Q: What does ωB97M-V/SMD//B3LYP-D4 give for the fourth intermediate in the aqueous oxidation of the Ge-Si bond of Ge(OH)3-SiH3 (a cluster model of SiGe) by H2O2 (3 further explicit waters, etchant at 1 mol/L, multistep oxidation; at this point: with the bond broken and nothing in its place)?
A: The IAO charge on the central Ge atom is 0.86 e and the partial charge on the leaving silicon from intrinsic atomic orbital analysis is 1.03 e.

Q: What does RPBE//rev-vdW-DF2 give for adsorbed CHCHCH on Cu(111) (remark: the same calculation in rev-vdW-DF2 missed its lab check)?
A: The formation energy (reference species: CH₄(g), H₂(g)) is 5.60 eV.

Task: estimate the LAK on r2SCAN geometries result for an O atom (bonded to 3 In and 1 Zn; 3.42 Å from the defect) at an O vacancy holding one H (charge -1; as H on metal; the missing O was bonded to 3 In and 1 Zn; nearest metals In at 1.7 Å, In at 2.3 Å, In at 2.5 Å, In at 2.5 Å and Zn at 3.5 Å) in amorphous oxide of In and Zn in the atomic ratio 1:1 (remark: such values missed their lab check; a learned potential made the glass; it may ionize in a larger cell; metals trap two of the electrons, and in HSE06 such forms are almost never as stable as charge +1).
Answer: oxygen-17 quadrupolar coupling C_Q -1.38 MHz

Q: What does r2SCAN+rVV10 give for the reaction Ru(tmm)(CO)3 → Ru(tmm)(CO)2* + CO (Ru(tmm)(CO)3 = tricarbonyl(trimethylenemethane)ruthenium) at a full inhibitor layer of bis(dimethylamino)dimethylsilane (bound by SiMe2(NMe2)2 + H* → SiC4H12N* + C2H7N; 3.1 per nm²), less one molecule per cell, on a-Ta₂O₅ with an OH site density of 4.7 sites/nm² (1.27 nm² cell) (remark: not checked against measurements; one patch of a glass that a learned potential made; other bonds change too; the slab has a lower form)?
A: The ETS relative to the separated reactants is 1.31 eV, the surface reaction barrier starting from the adsorbed state is 1.84 eV, the inhibitor-induced shift in transition-state energy (inhibited minus uninhibited surface, each at its best site) is 0.62 eV, the adsorbed-product state energy with respect to the isolated reactants is 0.95 eV and the energy of the separated products relative to the separated reactants is 1.16 eV.